r2SCAN meta-GGA gives the (111) surface of Ba4OF6 (P42/nmc) a surface energy per unit area of 0.5 J m⁻². r2SCAN meta-GGA predicts that the BiYO4(11-1) surface (P2/c) has a surface energy per unit area of 0.9 J m⁻². r2SCAN meta-GGA gives the (102) surface of TiP2 (Pnma) a surface energy per unit area of 1.2 J m⁻². r2SCAN meta-GGA gives the GaV8(11-20) surface (R-3) a surface energy per unit area of 2.5 J m⁻². r2SCAN+rVV10 gives the (103) surface of Nd2MgZnAs2O2 (P-4m2) (remark: may be polar) a surface energy per unit area of 1.1 J m⁻². r2SCAN meta-GGA gives the SnZn2Ti(221) surface (P4/mmm) a surface energy per unit area of 1.1 J m⁻². r2SCAN meta-GGA gives the (110) surface of VPt8 (I4/mmm) a surface energy per unit area of 1.9 J m⁻². r2SCAN meta-GGA predicts that the (210) surface of Zr5Te4 (I4/m) has a surface energy per unit area of 0.6 J m⁻². r2SCAN meta-GGA gives the cubic spinel Zn2GeO4(211) surface (Fd-3m) a surface energy per unit area of 1.3 J m⁻². r2SCAN+rVV10 gives the In2SrI8(111) surface (C2/m) a surface energy per unit area of 0.2 J m⁻². r2SCAN meta-GGA gives the RhFe3(211) surface (P4/mmm) a surface energy per unit area of 2.6 J m⁻². r2SCAN meta-GGA gives the Ba4AsS2(023) surface (Cmcm) a surface energy per unit area of 0.4 J m⁻². r2SCAN+rVV10 predicts that the BiCdP(001) surface (C2) has a surface energy per unit area of 0.5 J m⁻². r2SCAN+rVV10 gives the C4N4S3(141) surface (P21/m) a surface energy per unit area of 0.2 J m⁻². r2SCAN meta-GGA gives the WBa3N4(021) surface (Pbca) a surface energy per unit area of 0.6 J m⁻². r2SCAN meta-GGA gives the Pd7Mn3(110) surface (C2/m) a surface energy per unit area of 1.8 J m⁻². r2SCAN meta-GGA predicts that the (331) surface of LiTl2InF6 (Fm-3m) has a surface energy per unit area of 0.3 J m⁻². r2SCAN meta-GGA predicts that the Ga8CoSm2(100) surface (P4/mmm) (NM calculation) has a surface energy per unit area of 1.0 J m⁻². r2SCAN+rVV10 predicts that the (001) surface of As2S5 (Fdd2) (remark: may be polar) has a surface energy per unit area of 0.3 J m⁻². r2SCAN meta-GGA gives the Sc2ZnO4 spinel(100) surface (remark: may be polar) a surface energy per unit area of 1.7 J m⁻². r2SCAN meta-GGA gives the ZnTiHfN(001) surface (Cmcm) a surface energy per unit area of 1.7 J m⁻². r2SCAN meta-GGA gives the (11-1) surface of Li4ZrNbTe2O12 (P1) (remark: perhaps lowered by a distortion) a surface energy per unit area of 0.7 J m⁻². r2SCAN meta-GGA predicts that the Rh3Ge(211) surface (I4/mcm) has a surface energy per unit area of 2.0 J m⁻². r2SCAN meta-GGA gives the TlNaCs2F6(100) surface (Fm-3m) a surface energy per unit area of 0.4 J m⁻².